Calculated properties

Calculations on the gas-phase protonolysis Mo(N(CH3)2)4 + HCOOH → Mo(N(CH3)2)3(HCOO) + HN(CH3)2 with PBE0-D3(BJ)//ωB97X-D3(BJ) (remark: the same calculation in ωB97M-V missed its lab check on transition metals' reaction enthalpies) yield a reaction enthalpy at 298 K of -42.8 kJ/mol. Calculations on a free-standing TiO2(110) thin film (rutile, P42/mnm, 6 cation layers) (2×1 cell, bare, doped with 1 Zn for Ti and 1 O vacancy per 38 Å² cell, dopants in the second cation layer) with one-shot HSE06 on r2SCAN+rVV10 orbitals and geometries (remark: not checked against measurements; the k-mesh can miss a band edge) yield an ionisation energy (face near the dopants) of 8.72 eV and an ionisation energy (far face) of 8.25 eV. With r2SCAN ΔSCF on r2SCAN+rVV10 geometries, we obtain for a surface Ga atom (bonded to 5 O; 1.7 Å below the adsorbate-free surface's top heavy atom) beside reacted AlEt3 (split into C4H10Al (on Ga and O) and C2H5 (on Ga)) on bare β-Ga2O3 (010) surface (coverage 0.73 per nm²) (remark: its lab check passed, but had no case like this; the surface is metastable, as it has a lower form; other products may be lower) a core-level Ga 2p3/2 binding-energy shift (relative to the substrate's own line) of 0.43 eV, an initial-state part of the Ga 2p3/2 shift (relative to the substrate's own line) of 0.48 eV and a final-state (screening) part of the Ga 2p3/2 shift (relative to the substrate's own line) of -0.05 eV. With rev-vdW-DF2, we obtain for the dissociation of adsorbed Mo(NH3)P(PF3)2 into adsorbed Mo(NH3)(PF3)2 and P on Mo/N-terminated β-Mo2N(001) (remark: this method missed its lab check; only an estimate, as no saddle converged) an activation barrier from the adsorbed reactant of 0.23 eV. Calculations on the reaction Mo((CH3)3CN)2(N(CH3)2)2* → Mo((CH3)3CN)2(N(CH3)2)* + N(CH3)2* on Mo(110) precovered with 9.1 CO per nm² (1.75 nm² cell) with r2SCAN+rVV10//rev-vdW-DF2 (remark: the same calculation in rev-vdW-DF2 missed its lab check on clean surfaces' barriers; it binds differently on the clean surface) yield an energy of the transition state less that on the clean surface, both relative to the gas of 3.12 eV. Calculations on substitutional carbon on the lanthanum site (CLa) in A-type lanthanum sesquioxide (net spin 2 μB at charge +3 and 1 μB at charge +2) with HSE06 (remark: the same atoms are lower as another defect; the host also self-traps holes; such energies were too low in their lab check) yield a vertical photoionization energy (hole release from charge +3) of 1.68 eV. Calculations on the H2F3⁻ pathway for Si–N cleavage of the SiO_xN_y model cluster Si(OSiH3)2(NH2)-NHSiH3 in water (3 further explicit waters, etchant at 1 mol/L, associative path) with r2SCAN-D4/SMD//B3LYP-D4 (remark: this method missed its lab check; in ωB97M-V/SMD it lies below a neighboring minimum, so is no barrier from that side) yield a Gibbs energy of the second transition state relative to the separated reactants (H transfer, 25 °C) of -28.5 kJ/mol. With rev-vdW-DF2//r2SCAN+rVV10, we obtain for the reaction O-AlEt2* + H2O → O-AlEt(OH)* + C2H6 (co-reactant's ligand exchange; following O-H* + AlEt3 → O-AlEt2* + C2H6; the grafted Al is bonded to two O of the surface) on hydroxylated m-HfO2(001) surface with 7.6 nm⁻² of bridging OH (1.06 nm² cell) (remark: r2SCAN+rVV10 missed its lab check on barriers; the barrier may be largely the molecule's release from another site) an activation barrier (from the adsorbed state) of 0.68 eV, a transition-state energy (relative to the separated reactants) of -0.22 eV and a reverse barrier (from the adsorbed products) of 2.29 eV. Calculations on interstitial H in amorphous In-Al-Zn oxide (In:Al:Zn = 3:1:2) (154-atom sample no. 4, Fermi level at the conduction band minimum, against ½H2) with DD-PBE0 (remark: a learned potential made the glass; not checked against measurements) yield a formation energy at the most stable site (charge +1) of -0.80 eV and a formation energy at the most stable site (charge -1, counting only the hydride at -1) of 0.45 eV. Calculations on rock salt AlN with Fe on 16.7% of the cation sites (stress-free, one quasi-random Al40Fe8N48 cell) with LDA (remark: the same calculation in HSE06 missed its lab check; an electronic state is unsure; a structure has almost no gap, so the k-mesh may be too coarse) yield a calculated band gap (counting any defect levels) of 0.0 eV. Calculations on the reaction CH2CHNCCH2* → CH2CNCCH2* + H* on Co/Si-terminated CoSi2(110) with RPBE//rev-vdW-DF2 (remark: the surface itself rearranges) yield an activation barrier from the adsorbed reactant of 0.86 eV. With r2SCAN ΔSCF on r2SCAN+rVV10 geometries, we obtain for an S atom (bonded to H and C, and to Zn of the surface) of intact adsorbed EtSH on fluorinated wurtzite ZnO(10-10) with 11.9 F per nm² (coverage 0.75 per nm²) (remark: not checked against measurements; the surface is metastable, as it has a lower form; a bond of the surface opens) a core-level S 2p3/2 binding-energy shift (relative to S bonded to H and C in gaseous EtSH) of 1.68 eV, an initial-state part of the S 2p3/2 shift (relative to S bonded to H and C in gaseous EtSH) of 3.04 eV and a final-state (screening) part of the S 2p3/2 shift (relative to S bonded to H and C in gaseous EtSH) of -1.36 eV. With HSE06, we obtain for a magnesium–vacancy defect pair (MgAl–VN) in wurtzite aluminium nitride (charge +1, spin 1/2, about Cs symmetry, nucleus: Al with 4 N at 1.86 to 1.92 Å, 2.97 Å from the atom with the most spin, mean of 2 alike) (remark: rough, as it's sensitive to the k-mesh; the isotropic part lacks core polarization) a principal ²⁷Al hyperfine value (smallest in size) of 8.37 MHz, a principal ²⁷Al hyperfine value (middle in size) of 8.48 MHz and a principal ²⁷Al hyperfine value (largest in size) of 10.3 MHz. With r2SCAN+rVV10, we obtain for atomic N adsorbed on zinc-blende ZnS(110), with one H2S for each top Zn, a third of them split into SH and H (coverage 0.82 per nm²) (remark: the surface is metastable, as it has a lower form; at best metastable, as a reacted form is lower in r2SCAN+rVV10) a shortest bond from adsorbate N to surface Zn of 2.02 Å and a shortest bond from adsorbate N to surface S of 1.61 Å. With r2SCAN+rVV10, we obtain for a Ga atom (bonded to 3 Cl, and to O of the surface) of intact adsorbed Ga2Cl6 on OH-terminated α-cristobalite SiO2(101) bearing 4.9 single Si–OH groups per square nanometer (coverage 0.61 per nm²) (remark: partly dissociated, with a bond stretched by over 18%) a shortest bond length Ga-Cl of 2.11 Å, a longest bond length Ga-Cl of 2.27 Å, a bond length Ga-O (to the surface) of 1.98 Å and a height above the adsorbate-free surface's top heavy atom of 1.6 Å. Calculations on the gas-phase dissociative ionization e⁻ + TiCpBr2 → TiBr2 + Cp⁺ + 2 e⁻ with CCSD(T)//ωB97X-D3(BJ) (remark: not checked against measurements; some of this molecule's thresholds have a large triples correction) yield a thermochemical threshold energy at 0 K of 12.67 eV. Calculations on a Ge atom (bonded to 1 H at 1.68 Å, 1 Si at 2.37 Å and 2 Ge at 2.40 to 2.41 Å; bonded to the added H; 7.5 Å into the Si0.5Ge0.5 from the other interface) at interstitial H (charge +1; 8.2 Å into the Si0.5Ge0.5 from the interface) in a stack of Si0.5Ge0.5 biaxially strained to match the underlying Si(001) substrate with HSE06 ΔSCF (remark: atoms' shifts narrowly missed their lab check; one small model of the interface) yield a core-level Ge 2p binding-energy shift (relative to the same atom without the defect) of 0.97 eV. With r²SCAN, we obtain for a carbon–silicon defect pair (CAs–SiGa) in cubic gallium monoarsenide (charge 0, C3v symmetry, local vibrational mode: the 4th highest of 4) a harmonic wavenumber of 335 cm-1, a harmonic wavenumber (³⁰Si in place of ²⁸Si at the defect's Si) of 328 cm-1 and a harmonic wavenumber (¹³C in place of ¹²C at the defect's C) of 334 cm-1. With r2SCAN on HSE06 geometries, we obtain for Zr on Mg's site in MgO [Fm-3m] (charge 0, spin 1, about D4h symmetry, nucleus: O with 6 Mg at 2.10 to 2.11 Å, 3.64 Å from the atom with the most spin, mean of 8 alike) (remark: in a test radical the isotropic part was over 25% off the all-electron value) an isotropic ¹⁷O hyperfine coupling a of -0.42 MHz and an axial ¹⁷O hyperfine coupling b (A∥ = a + 2b) of -0.28 MHz. Calculations on an O atom (bonded to 2 Ga and 1 Zn; 3.90 Å from the defect) at an O vacancy with one H 2.0 Å away (charge -1; as H on metal; the missing O was bonded to 1 In and 2 Ga; the metals nearest to the vacant site are In at 1.5 Å, Ga at 2.0 Å, Ga at 2.6 Å, Zn at 3.3 Å and Ga at 3.4 Å) in amorphous In-Ga-Zn oxide (In:Ga:Zn = 2:3:1) with r²SCAN (remark: not checked against measurements; a learned potential made the glass; it may ionize in a larger cell; metals trap two of the electrons, and in HSE06 such forms are almost never as stable as charge +1; without the cell's charged background, about 0.2 eV higher per unit of positive charge; with the core hole its sign may differ) yield an initial-state O 1s binding-energy shift (relative to its element's mean in the defect-free film) of -0.14 eV and an initial-state O 1s binding-energy shift (relative to the same atom without the defect) of -0.01 eV. With r2SCAN with half a core hole, we obtain for an O atom (neighbours Ga at 1.83 Å (which has 5 O), Ga at 1.99 Å (6 O), In at 2.14 Å (5 O), In at 2.36 Å (5 O); 2.85 Å from the defect) at an O vacancy (charge 0; the missing O was bonded to 4 In; nearest metals In at 1.7 Å, In at 2.3 Å, In at 2.6 Å, In at 2.7 Å and Ga at 2.9 Å) in amorphous In-Ga oxide (In:Ga = 3:1) (1 eV broadening, energy scale calibrated to ZnO's measured peak) (remark: such values missed their lab check; a learned potential made the glass; it may ionize in a larger cell) an onset of the O K-edge absorption (where the cross-section reaches 0.25 Mb) of 531.93 eV, a centroid of the O K-edge absorption (over 528 to 548 eV) of 539.00 eV, a peak energy of the O K-edge absorption (1st of 3 peaks) of 535.0 eV, a peak energy of the O K-edge absorption (2nd of 3 peaks) of 537.5 eV and a peak energy of the O K-edge absorption (3rd of 3 peaks) of 541.5 eV. With transition-state theory with Eckart tunneling on ωB97M-V//ωB97X-D3(BJ), we obtain for the gas-phase ligand exchange NbH3Cp2 + AlCl3 → NbH2Cp2Cl + AlHCl2 (remark: not checked against measurements; overstated, as the saddle lies below the reactants; the pair may be trapped as a complex) a log10 of the reaction probability per collision (100 °C, high-pressure limit) of -8.7, a log10 of the reaction probability per collision (200 °C, high-pressure limit) of -6.8, a log10 of the reaction probability per collision (300 °C, high-pressure limit) of -5.9 and a log10 of the reaction probability per collision (400 °C, high-pressure limit) of -5.7. Calculations on the reaction HCl(g) → Cl(surface) + 1/2 H2(g) on initially bare InP(110), after adsorbing 1.4 Cl per nm² (1.47 nm² cell) with HSE06//r2SCAN+rVV10 (remark: r2SCAN+rVV10 missed its lab check on metals; a rebuilt layer, which a real surface needn't reach) yield a mean reaction energy (from zero up to this coverage) of -0.58 eV. With r²SCAN, we obtain for Hf [P63/mmc] (in shear on (0001) along [1-100], other stresses relaxed) a strain normal to the plane (at 15.4% shear strain) of 1.0 %, a strain normal to the plane (at 17.5% shear strain) of 1.3 % and a strain normal to the plane (at 21% shear strain) of 2.3 %. Calculations on SiH3 adsorbed on Si-terminated IrSi(011) (axes b < a < c) precovered with 8.9 Cl per nm² (1.57 nm² cell) with optB88-vdW//rev-vdW-DF2 (remark: the same calculation in rev-vdW-DF2 missed its lab check on clean surfaces) yield a formation energy (against SiH4(g) and H2(g)) of -0.96 eV. Calculations on a sulfur–vacancy defect pair (SN–VGa) in α-gallium mononitride (charge +1, spin 3/2, about C3v symmetry, nucleus: Ga with 4 N at 1.94 to 1.95 Å, 3.49 Å from the atom with the most spin, mean of 3 alike) with PBEsol on HSE06 geometries (remark: the ground state is unsure) yield a quadrupole coupling eQVzz/h of ⁶⁹Ga of 2.01 MHz and a net spin on the atom (in its Voronoi cell) of -0.001 electrons. With r2SCAN+rVV10, we obtain for substitutional aluminum on the antimony site (AlSb) in stibnite diantimony trisulfide [Pnma, orthorhombic] (on the 4c site with 5 S neighbours at a mean 2.70 Å) a distance from the Al atom to its nearest neighbour, S (charge 0) of 2.24 Å, a displacement of the Al atom from the lattice site (charge 0) of 0.64 Å, a distance from the Al atom to its nearest neighbour, S (charge -2) of 2.34 Å and a displacement of the Al atom from the lattice site (charge -2) of 0.34 Å. With PBEsol, we obtain for randomly placed Ag atoms on Ti sites in TiSi2 [Fddd] (11.9 per 100 lattice sites, or 36% of the Ti sites) a shortest distance from Ag to the nearest Ag of 2.87 Å, a shortest distance from Ag to the nearest Ti of 2.89 Å, a shortest distance from Ag to the nearest Si of 2.41 Å, a shortest distance from Ti to the nearest Ti of 3.11 Å, a shortest distance from Ti to the nearest Si of 2.46 Å and a shortest distance from Si to the nearest Si of 2.35 Å. With r2SCAN ΔSCF on r2SCAN+rVV10 geometries, we obtain for a Co atom (in C5H5Co; bonded to 5 C, and to 3 O of the surface) of the adsorbed product of the step O-H* + CoCp2 → O-Co(C5H5)* + CpH on surface-hydroxylated (0001) α-Al2O3 (areal density of bridging OH = 15.3 nm⁻²) (coverage 0.73 per nm²) (remark: its lab check passed, but had no case like this; the program warned about the relaxation's electronic state; its calibration, in a metal, may not carry over; the product may have lower forms; less sure, as electrons probably drifted into a level that the hole pulls down; about the mean of a spin-split line; functionals disagree widely; less sure for a transition metal in a compound) a core-level Co 2p3/2 binding energy (from the vacuum level of the adsorbate-free surface, calibrated to one measured line) of 784.17 eV. With r2SCAN on HSE06 geometries, we obtain for an aluminum–aluminum defect pair (AlSi–AlSi) in beta-trisilicon tetranitride (charge -1, spin 1/2, about Cs symmetry, nucleus: Si with 4 N at 1.69 to 1.75 Å, 4.32 Å from the atom with the most spin, mean of 2 alike) a net spin on the atom (in its Voronoi cell) of 0.000 electrons. Calculations on Al on C's site next to interstitial C in C [Fd-3m] (in its lowest form at each charge) with r²SCAN yield a lowest principal value of the elastic dipole (positive if it expands the crystal) (charge -2, Fermi level at the valence band top) of 33.7 eV, a middle principal value of the elastic dipole (positive if it expands the crystal) (charge -2, Fermi level at the valence band top) of 46.0 eV and a highest principal value of the elastic dipole (positive if it expands the crystal) (charge -2, Fermi level at the valence band top) of 97.3 eV. With r2SCAN on HSE06 geometries, we obtain for substitutional copper on the tin site (CuSn) in rutile tin(IV) oxide [P42/mnm, tetragonal] (charge 0, spin 3/2, about C2v symmetry, nucleus: Sn with 6 O at 2.05 to 2.09 Å, 3.15 Å from the atom with the most spin, mean of 2 alike) (remark: the ground state is unsure; the isotropic part lacks core polarization) an isotropic ¹¹⁹Sn hyperfine coupling a of 78.7 MHz and an axial ¹¹⁹Sn hyperfine coupling b (A∥ = a + 2b) of -1.15 MHz.